Simulation summary

thermal ALD of IrSi on Si-terminated IrSi(011) (axes b < a < c) from Ir(C2H4)2Cp, then Si2Cl6, then H2, doses: 10 Pa for 2 s then 100 Pa for 10 s then 100 Pa for 10 s, with 5 s purges by a mean-field microkinetic model on optB88-vdW//rev-vdW-DF2 (worse than guessing on published processes) (remark: this model missed its lab check; growth from the precursor alone may be false; the model has no sink for the precursor's carbon, so any that stays limits growth; self-limited growth, off the film's composition) -> net Ir growth per cycle (300 °C) 3.2 atoms/nm², net Si growth per cycle (300 °C) 0.64 atoms/nm²